Within r2SCAN meta-GGA, the Na_{Zn}–S_{O} center in ZnO (charge +3, C1 but nearly Cs symmetry, local vibrational mode: the 5th highest of 6 found about its light atoms, in a phonon gap) (remark: its lab check passed, but had no case like this; further local modes may be missing) is found to have a harmonic isotope shift for ³²S → ³⁴S at the S atom of the defect of -1.3 1/cm.
Within r2SCAN meta-GGA, C on B's site next to interstitial H in BN in F-43m (charge -2, C1 but nearly Cs symmetry, local vibrational mode: the highest of 3, mainly a stretch of C-H) is found to have a H→D isotope shift of the defect's harmonic vibrational frequency of -941.2 1/cm, a ratio of harmonic wavenumbers before and after replacing the H atom in the defect with deuterium of 1.365 and a ¹²C→¹³C isotope shift of the harmonic frequency for the defect's C atom of -9.0 1/cm.
Within r2SCAN meta-GGA, the Mo_{In}–O_{i} center in bixbyite In2O3 (charge +1, C1 symmetry, local vibrational mode: the 4th highest of 6, mostly of atoms other than the defect's O) (remark: its lab check passed, but had no case like this) is found to have a change in harmonic vibrational frequency upon ¹⁸O labeling of the ¹⁶O atom of the defect of -3.0 1/cm.
The In_{Sn}–N_{O} center in rutile SnO2 (charge +4, C1 symmetry, local vibrational mode: the 4th highest of 4, in a phonon gap) was studied in r2SCAN meta-GGA (remark: its lab check passed, but had no case like this; may lie within the host's longitudinal optical band), where its isotopic shift in harmonic frequency on replacing the defect's ¹⁴N with ¹⁵N equals -2.9 1/cm.
Within r2SCAN meta-GGA, C on As's site next to Si on B's site in cubic BAs in F-43m (charge 0, C3v symmetry, local vibrational mode: the 8th highest of 9, 2-fold degenerate, in a phonon gap) (remark: its lab check passed, but had no case like this) is found to have a ¹²C→¹³C isotope shift of the harmonic frequency for the defect's C atom of -4.5 1/cm and a change in harmonic wavenumber when the defect's silicon-28 atom is replaced by silicon-30 of -4.2 1/cm.
The Va_{Ca}–H_{i} center in CaF2 in Fm-3m, cubic (charge -1, C2v symmetry, local vibrational mode: the 3rd highest of 4, a bend or wag of H across its bonds to F and F) was studied in r2SCAN meta-GGA, where its H→D isotope shift of the defect's harmonic vibrational frequency equals -335.3 1/cm and its ratio of harmonic wavenumbers before and after replacing the H atom in the defect with deuterium equals 1.389.
Within r2SCAN meta-GGA, the N_{As}–S_{As} center in GaAs (charge +1, Cs symmetry, local vibrational mode: the 3rd highest of 3) (remark: the cell may be too small) is found to have an isotopic shift in harmonic frequency on replacing the defect's ¹⁴N with ¹⁵N of -13.6 1/cm.
Interstitial H next to interstitial H in cubic Y2O3 in Ia-3 (charge 0, C1 symmetry, local vibrational mode: the highest of 6, mainly a stretch of O-H) was studied in r2SCAN meta-GGA (remark: the structure may be metastable in r2SCAN), where its Δω_harm (H → D at both defect H atoms) equals -928.1 1/cm, its H/D wavenumber ratio in the harmonic approximation on deuteration of both of the defect's hydrogen atoms equals 1.373 and its harmonic isotopic shift on replacing ¹⁶O with ¹⁸O at a site 0.98 Å from the defect's H equals -11.2 1/cm.
Within r2SCAN meta-GGA, the B_{Ga}–Ga_{i} center in GaN (charge 0, Cs symmetry, local vibrational mode: the 3rd highest of 4, in a phonon gap) (remark: its lab check passed, but had no case like this) is found to have a change in harmonic wavenumber when the defect's boron-11 atom is replaced by boron-10 of 5.4 1/cm and a harmonic wavenumber shift Δν for ¹⁵N-for-¹⁴N substitution at one nitrogen atom 1.32 Å from the defect's boron of -6.0 1/cm.